First-principles data

Co3 Ge3 Pd1 Si1 (Cm, no. 8) / r2SCAN+rVV10 / computed bandgap energy 0.00 eV
Cs2Ba2STe2 (C2/m), on the lattice of Cs2Pb2STe2 / HSE06 / computed bandgap energy 2.86 eV
Hg1 Mg1 P4 Si2 (I-4, no. 82) / LDA / computed bandgap energy 1.43 eV
Br2 C18 F10 N2 S2 (P21/c, no. 14) / HSE12 / computed bandgap energy 3.49 eV
Ag1 O6 Pd1 Pt2 (Cmmm, no. 65), +1.6% biaxial strain in the (001) plane / PBEsol+DMFT / computed bandgap energy 0.00 eV
B1 Cu1 Ge4 N4 (P-43m, no. 215) / CAM-B3LYP / computed bandgap energy 3.90 eV
C6 Cu3 Li1 Na2 (R32, no. 155) / PBEsol / computed bandgap energy 1.51 eV
Lu6 O6 S2 Se1 (P-31m, no. 162) / HSE06 / computed bandgap energy 3.80 eV
Co1 Ni1 Ru4 Ta2 (P4/mmm, no. 123), -1% uniaxial strain along [001] / HSE06 / computed bandgap energy 0.00 eV
K2SnSeTe (P21/m), +0.75% uniaxial strain along [010] / HSE06 / computed bandgap energy 1.23 eV
Ag1 Cl6 Co1 K2 (P-3m1, no. 164) / HSE06 / computed bandgap energy 2.41 eV
Co1 Pd2 Pt1 Te6 (R-3, no. 148), at 1 GPa / HSE06 / computed bandgap energy 0.00 eV
Pb2 S1 Sn1 Te2 (I4/mmm, no. 139), at 4.5 GPa / r2SCAN50 / computed bandgap energy 1.78 eV
Cr1 Ir5 (P-62m, no. 189) / r2SCAN / computed bandgap energy 0.00 eV
HfMo3N4 (C2/m), -1% uniaxial strain along [001] / vdW-DF-cx / computed bandgap energy 0.00 eV
B4SbAsP2 (Pm) / PBEsol / computed bandgap energy 0.24 eV
Ba1 Cr2 O5 (Pmmn, no. 59), +3% uniaxial strain along [001] / HISS / computed bandgap energy 3.87 eV
Cu3 Pt2 Rh2 (C2/m, no. 12) / PBEsol / computed bandgap energy 0.00 eV
Se2 Sn1 Te2 Zr1 (P2/m, no. 10) / optB88-vdW / computed bandgap energy 0.00 eV
SrSi6 (P4/mmm) / r2SCAN / computed bandgap energy 0.00 eV
ordered Ge1.5Si1.5C2 (Imm2, no. 44), +1.5% shear strain between [010] and [100] / GFN1-xTB (tight binding) / computed bandgap energy 0.00 eV
C4H7I2NSe2 (Cc, no. 9), on the lattice of C4H7I2NS2 / HSE06 / computed bandgap energy 3.10 eV
C4H7BrINS2 (Cc, no. 9), at 12 GPa / TASK / computed bandgap energy 2.72 eV
ordered Hg0.6Zn0.4Se (Cm, no. 8) / r2SCAN (remark: doubtful: the gap is so narrow that the bands may be crossed or inverted) / computed bandgap energy 0.11 eV
Cr3 Cu2 Sb1 Se8 (R-3m, no. 166), spins parallel / PBEsol / computed bandgap energy 0.00 eV
Ag1 Cd2 Sc1 (Fm-3m, no. 225) / HSE06 / computed bandgap energy 0.00 eV
Ga2 Se3 (R-3, no. 148) / HSE06 / computed bandgap energy 0.00 eV [expt.: Ga2 Se3 (β, Cc): band gap 1.98 eV (300 K, electrical)]
Li3 S3 Sb1 (R-3, no. 148), -1% biaxial strain in the (0001) plane / r2SCAN / computed bandgap energy 2.24 eV
Sc3CrHf3N8 (R-3m) / HSEsol / computed bandgap energy 0.00 eV
Cr1 F2 Sn2 Te2 (P-4m2, no. 115) / PBEsol+DMFT (remark: not the ground state) / computed bandgap energy 0.00 eV
Co5CuAl4 (P4/mmm), at 10 GPa / vdW-DF2 / computed bandgap energy 0.00 eV
cubic CsPbCl3 (Pm-3m), +1% biaxial strain in the (001) plane / WC / computed bandgap energy 1.99 eV